Computed values

Task: estimate the r2SCAN+U result for tavorite vanadium fluorophosphate (remark: the magnetic order is undecided).
Answer: magnetic moment 0.1 μB per atom